First-principles data

compound  space group  case  method  remark  result
H transfer from adsorbed CH3CH(CH3)OH to the surface, leaving adsorbed CH3C(CH3)OH, on Ru(0001) already bearing 1.9 MeCp ligands per square nanometer  -  in-plane cell area 1.59 nm²  rev-vdW-DF2  this method missed its lab check on clean surfaces' barriers; the clean surface's cell may differ in width  ΔΔE_TS (covered − clean, each vs. gas phase) 0.24 eV
the gas-phase reaction [LiMe]2 → 2 LiMe  -  -  a collision-limit estimate on PBE0-D3(BJ)  not checked against measurements  log10 of the upper-bound first-order rate constant (s⁻¹) in the high-pressure limit at 200 °C -5.3; log10 of the upper-bound first-order rate constant (s⁻¹) in the high-pressure limit at 300 °C -1.6; log10 of the upper-bound first-order rate constant (s⁻¹) in the high-pressure limit at 400 °C 0.9
cubic molybdenum  Im-3m  pair of substitutional nickel (replacing molybdenum) and interstitial oxygen atoms, 108 atoms in the defect-free supercell  RPBE on rescaled r2SCAN geometries  not checked against measurements; the interaction reaches far, so further shells and periodic images may matter; only an order of magnitude, with no vibrational entropy  base-10 logarithm of the mass-action constant for pair formation at 100 °C (dilute solution, concentrations per host atom) 13.9; base-10 logarithm of the mass-action constant for pair formation at 400 °C (dilute solution, concentrations per host atom) 7.9
clean Cu(100)  -  O atom (in C5MoO5; bonded to C; one of 5 alike) of reacted Mo(CO)6 (split into C5MoO5 (on Cu) and CO (on Cu)), adsorbed at a surface density of 0.99 × 10¹⁴ per cm²  PBEsol ΔSCF on r2SCAN+rVV10 geometries  its lab check passed, but had no case like this; other products may be lower  O 1s BE (vs. EF, one-point calibration to experiment) 532.15 eV
4H-carborundum  -  (S_C–O_C) defect complex, 4H polytype, charge +1, spin 1/2, on the hexagonal site of C and the hexagonal site of C, about C1 symmetry, nucleus: C with 4 Si at 1.88 to 1.89 Å, 4.73 Å from the atom with the most spin  PBEsol on HSE06 geometries  probably depends on the cell's size; sensitive to the k-mesh; rough, as it's sensitive to the k-mesh  carbon-13 contact hyperfine coupling 34.7 MHz; b(¹³C) (where A∥ = a + 2b) 0.29 MHz
strontium and tantalum co-doped tetragonal-phase Hf0.5Zr0.5O2 (P42/nmc), at 6.25% and 12.5% of cation sites, respectively  -  relaxed lattice parameters and positions (zero stress), one Hf13Zr13Ta4Sr2O64 SQS, no configurational averaging  r2SCAN+rVV10  this method missed its lab check; the tetragonal cell is distorted, and is tetragonal only on average  one third of the trace of the static dielectric tensor at fixed strain 29.5; lowest principal low-frequency permittivity at constant strain, electronic plus ionic 26.0; middle eigenvalue of the static dielectric tensor at fixed strain 30.2; largest principal static dielectric constant at fixed strain 32.4
zinc-blende GaP  F-43m  P on Ga's site, charge +1, spin 1/2, about C3v symmetry, nucleus: Ga with 4 P at 2.35 to 2.43 Å, 4.57 Å from the atom with the most spin, mean of 6 alike  r2SCAN on HSE06 geometries  -  spin density integrated over the atom's Voronoi cell 0.001 electrons
amorphous indium gallium oxide with an atomic In:Ga ratio of 3:1  -  O atom (bonded to 3 In and 1 Ga at 2.12 to 2.23 Å), defect-free, melt-quenched sample 7  r2SCAN meta-GGA  such values missed their lab check; a learned potential made the glass  C_Q(¹⁷O) -2.45 MHz; EFG asymmetry parameter η 0.54
wurtzite aluminium nitride  -  (Zn_Al–Ca_Al) defect complex, charge 0, spin 1, about C1 symmetry, nucleus: Zn with 4 N at 1.98 to 2.04 Å, part of the defect, 3.96 Å from the atom with the most spin  DD-PBE0 on HSE06 geometries  the isotropic part lacks core polarization  ⁶⁷Zn Fermi contact parameter a -14.1 MHz; Zn-67 anisotropic HFCC A_dip (A∥ = A_iso + 2A_dip) 2.04 MHz
monoclinic HfO2  P21/c  Nb on Hf's site next to interstitial N, charge +1, spin 1/2, about C1 symmetry, nucleus: O with 2 Hf at 2.06 Å and 1 Nb at 2.10 Å, 2.6 Å from the atom with the most spin  DD-PBE0 on HSE06 geometries  this charge is never the stable one  a_iso(¹⁷O) -7.47 MHz; ¹⁷O dipolar hyperfine coupling T (A∥ = a_iso + 2T) -4.72 MHz; eQV_zz/h at the ¹⁷O nucleus -1.60 MHz; spin density integrated over the atom's Voronoi cell 0.026 electrons
amorphous In-Ga-Zn-O (In:Ga:Zn = 2:3:1)  -  Ga atom (bonded to 5 O at 1.85 to 2.06 Å), defect-free, melt-quenched sample 5  r2SCAN meta-GGA  such values missed their lab check; a learned potential made the glass  nuclear quadrupole coupling constant C_Q of ⁷¹Ga -14.1 MHz; EFG asymmetry parameter η 0.57
formation of CrO2Cl and SiH3Cl from CrO2Cl2 and SiH3 via gas-phase abstraction  -  -  transition-state theory with Eckart tunneling on r2SCAN-D4//ωB97X-D3(BJ)  not checked against measurements; overstated, as the saddle lies below the reactants  log10 rate constant (cm3 molecule-1 s-1, 100 °C, high-P limit) -9.9; log10 rate constant (cm3 molecule-1 s-1, 200 °C, high-P limit) -10.4; log10 rate constant (cm3 molecule-1 s-1, 300 °C, high-P limit) -10.7; log10 rate constant (cm3 molecule-1 s-1, 400 °C, high-P limit) -11.0
aqueous-solution reaction CH3C(O)OOH + SiF3(Si(GeH3)2(SiH3)) ⇌ CH3COOH + SiF3(OSi(GeH3)2(SiH3)), read left to right  -  un-ionized molecules at 1 M in pure water, without explicit solvation  r2SCAN-D4/SMD//B3LYP-D4  checked against only a few measurements  ΔrG(25 °C) -485.7 kJ mol⁻¹
a free-standing (001) film of 6 cation layers cut from polar orthorhombic (Pca21) ZrO2  -  polar axis c, 1×2 cell, with 2 × (OH⁻ added on the positive face and H⁺ added on the negative face), doped with 1 N for O and 1 F for O per 53 Å² cell, dopants in the middle layers  r2SCAN+rVV10  not checked against measurements  N solution energy with HF and NH3 as sources and H2O as sink 1.688 eV per N
zincblende SiGe  -  Co_Si, an ordered alloy, charge -1, spin 1, about Cs symmetry, nucleus: Si with 4 Ge at 2.41 to 2.42 Å, 3.85 Å from the atom with the most spin, mean of 2 alike  HSE06 hybrid DFT  the isotropic part lacks core polarization  smallest-magnitude principal value of the ²⁹Si hyperfine tensor 0.43 MHz; ²⁹Si A-tensor principal component of second-largest magnitude 0.80 MHz; ²⁹Si HF tensor principal value Aii (largest in magnitude) 5.34 MHz
gas-phase dissociative ionization e⁻ + CoFCl(tmeda) → CoF(tmeda)⁺ + Cl + 2 e⁻  -  tmeda: tetramethylethylenediamine  r2SCAN-D4//ωB97X-D3(BJ)  not checked against measurements  thermodynamic threshold (T = 0 K) 9.82 eV